Calculated properties

When the band of the symmetric Si-C stretch of CH3 bonded to Si (mixed with the symmetric Si-O stretch of O bonded to two Si; one mode per cell) at the reacting site before the step O-SiMe3* + ZrCp(NMe2)3 → O-Zr(C5H5)(NMe2)2* + SiMe3(NMe2) (earlier: SiMe3(NMe2) binds at O-H and loses NMe2 as HNMe2) on α-cristobalite SiO$_2$(101) with a single-silanol density of 4.9 nm⁻² (1.6 nm² cell) is calculated with r²SCAN+rVV10 (remark: not checked against measurements; less sure, as it couples to atoms that were held), the infrared intensity I$_⊥$ (per cell, field perpendicular to the surface plane) is 6.4 km/mol.